Simulation summary

formula  system  theory  remark  direct multiphonon capture cross-section at 300 K (hole capture at charge -2) [cm²]
4H-SiC  complex formed by beryllium at the silicon position and magnesium at the silicon position (BeSi–MgSi), at two h-type Si lattice sites, spin moment 1 μB in the -1 charge state and 0 μB in the -2 charge state, the -2 state being metastable rather than the lowest-energy form  HISS + one-dimensional multiphonon theory with HSE06 coupling  the spin is unsure; from an extrapolated curve; other routes probably dominate; such values missed their lab check badly, and real capture can be far faster  4.4e-16